4H-CSi, -2.4% biaxial strain in the (0001) plane; GFN1-xTB (tight binding); electron effective mass: 0.52 m0 [lab value: unstrained CSi (4H, P63mc): electron mass = 0.36 m_e (300 K)]
Ba2TiSnO6 (space group Fm-3m); WC; electron effective mass: 0.45 m0
CaH4MgO4 (space group C2/m); LDA+U; electron effective mass: 0.45 m0
ScCu2InO4 (space group P2/m), -1% biaxial strain in the (001) plane; DFT (PBE); electron effective mass: 0.63 m0